Calculated properties

crystal	symmetry	case	measured	functional	result
delafossite ScCuO2	R-3m	(11-20) surface, 8.0 Å film	-	r²SCAN+D3(BJ)-ATM	surface energy 1.4 J/m2
BiTeS	No. 12	(0 1 0) slab, 8.5 Å thin film	-	DFT (PBEsol)	mean distance to the nearest neighbour 2.699 Å; distance between the film's outermost nuclei 7.018 Å; shortest distance between two atoms 2.577 Å
PdNiF6	No. 148	-	saturation moment per atom = 0.177 μB (LiSbF6 type, 4.2 K, magnetization vs 1/H)	HSE12	magnetic moment 0.2 μB/atom
BaRhTeO6	No. 149	(11-20) slab, 5.2 Å thin film	-	HSE06 hybrid DFT	ionization potential 6.7 eV